Calculations on AsIn (space group #216) (under uniaxial strain perpendicular to (111), in-plane lattice parameters fixed) with r2SCAN meta-GGA yield a small-strain constrained modulus of 109 GPa. With r2SCAN meta-GGA, we obtain for GaSb (space group #216) (under uniaxial strain perpendicular to (100), in-plane lattice parameters fixed) a small-strain constrained modulus of 85 GPa.